Simulation summary

Task: estimate the DFT-r2SCAN result for H interstitial defect in amorphous InGaZnO₄ (defect charge -1, H bridging Ga and Zn at 1.65 and 1.70 Å respectively, H to nearest O 2.36 Å) (remark: a learned potential made the glass; this method's wavenumbers just missed their lab check).
Answer: maximum harmonic vibrational wavenumber of H 1721 1/cm and Bader atomic charge of H -0.45 e